Simulation summary

At the DFT (PBE) level, Li2TeO4 (Cmcm) shows a calculated band gap of 2.3 eV.
At the DFT (PBEsol) level, SnCuAg2 (#11) (+2.4% biaxial strain in the (001) plane) (remark: doubtful: the k-mesh, or the interpolation on it, may be too coarse) shows a density of states within about 0.2 eV of the Fermi level of 0.275 states/eV per atom.